Computed values

At the r2SCAN+U level, ErMn2O5 (space group Pbam) (at 300 K) shows a 50% quantile of the κ_L-weighted phonon frequency distribution of 63 1/cm and a 90% quantile of the κ_L-weighted phonon frequency distribution of 194 1/cm.
According to r2SCAN+U, MnPdTeO6 (space group P-31c) (at T = 300 K) has a 50% quantile of the κ_L-weighted phonon frequency distribution of 79 1/cm and a 90% quantile of the κ_L-weighted phonon frequency distribution of 178 1/cm.
At the r2SCAN level, Sr3CaIr2O9 (space group P2_1/c) (at T = 600 K) shows a 50% quantile of the κ_L-weighted phonon frequency distribution of 47 1/cm and a 90% quantile of the κ_L-weighted phonon frequency distribution of 92 1/cm.
At the r2SCAN+U level, layered lithium cobalt dioxide (space group R-3m) (at T = 600 K) shows a 50% quantile of the κ_L-weighted phonon frequency distribution of 198 1/cm and a 90% quantile of the κ_L-weighted phonon frequency distribution of 335 1/cm.